crystal  space group  theory  net spin moment [μB per atom]
Ni2Cu  I4/mmm  r²SCAN+rVV10  0.4